Calculated properties

With DFT-HSE06, we obtain for CuNiZn2 (P4/mmm) a V/N of 12 Å3/atom.
With DFT-r2SCAN, we obtain for Na2LiBi (P6_3/mmc) a V/N of 27 Å3/atom.
Calculations on Mg2CdZnSe4 (P-42m) with DFT-PBEsol yield a static relative permittivity of 9.
With r²SCAN+D3(BJ), we obtain for Ca2ZnAs2 (Cmc21) an average electron effective mass of 0.33 m₀.
With DFT-r2SCAN, we obtain for La4SeO3 (Pm-3m) an electronic density of states near the Fermi level (within about 0.4 eV) of 0.519 states/eV per atom, a Hill shear modulus of 56.83 GPa, a VRH Young's modulus of 144.3 GPa, a maximum zone-centre phonon frequency ω_max of the modelled cell of 310.6 1/cm, a mixing enthalpy with respect to Fm-3m LaSe and Fm-3m LaO of 352.0 meV per atom and an isotropic Poisson ratio (VRH) of 0.270.
Calculations on K2ThI2Br4 (C2/m) with rev-vdW-DF2 (remark: doubtful) yield an orientationally averaged effective hole mass (harmonic average) of 0.875 m₀.
With DFT-PBEsol, we obtain for Ba2CaZn3O3S3 (R3) a lowest optical phonon frequency at Γ (imaginary shown as negative) of 58.71 1/cm, an ε∞ (isotropic average) of 5.175, a mean long-wavelength refractive index of 2.275 and an optical anisotropy Δn (ne − no) of -0.246.
With r²SCAN+D3(BJ)-ATM, we obtain for CdZrZnSn (Pmmm) a V/N of 20 Å3/atom.
With DFT-r2SCAN, we obtain for orthorhombic CdP2 (-1.2% biaxial strain in the (001) plane) a lowest optical phonon frequency at Γ (imaginary shown as negative) of 57.29 1/cm.
Calculations on wolframite InTaO4 (P2/c) (+1% biaxial strain in the (001) plane, other dimensions held) with PET-OMat-S (machine-learned potential) yield a strain energy of 2.822 meV per atom and a mean in-plane stress σ∥ (positive = tensile) of 3.527 GPa.
With DFT-HSE06, we obtain for Ba2CdSeO6 (Fm-3m) a computed bandgap of 1.8 eV.
Calculations on Mg3BAsO3 (P63/mmc) with DFT-r2SCAN yield an average electron effective mass of 0.15 m₀.